First-principles data

crystal; space group; system; theory; remark; result
titanium niobium vanadium nitride (TiNbV2N4); P4/mmm; (110) plane strained biaxially by -1%; GFN1-xTB (tight binding); -; volume 8.0 A^3/atom
GaAl2As3; P3m1; +3.6% biaxial strain in the (0001) plane; HSE06; doubtful: two programs disagree under PBEsol; strain energy 28.79 meV/atom